Calculated properties

gas-phase dissociative electron attachment e⁻ + Mo(NtBu)Br2 → Mo(NtBu)Br + Br⁻ | r2SCAN-D4//ωB97X-D3(BJ) (remark: not checked against measurements) | thermochemical threshold energy at 0 K: 0.37 eV